Computed values

## interstitial O near the interface of amorphous HfO2 on amorphous Al2O3, 0.9 Å into the amorphous HfO2 from interface 1, bonded to 1 Hf + 1 O at charge +2, bonded to 2 Al + 1 Hf at charge -2
HISS results
remark: one site in one model; shallow levels aren't counted; includes a wider rearrangement of the stack; its depth differs with its charge
thermodynamically stable charge state with EF at the valence band maximum of amorphous HfO2: 2 e
q(EF = E_CBM), a-HfO2: -2 e

## defect complex of an oxygen vacancy and an added nitrogen atom near the a-HfO2/a-SiO2 heterointerface, z = 2.7 Å into amorphous HfO2, with z = 0 at interface 1
TASK results
remark: one site in one model; shallow levels aren't counted; the passivant doesn't stay bonded at the defect; the defect moves or rebonds away from this site; includes a wider rearrangement of the stack; a more oxidized form may be more stable
thermodynamically stable charge state with EF at the valence band maximum of amorphous HfO2: 5 e
q(EF = E_CBM), a-HfO2: -1 e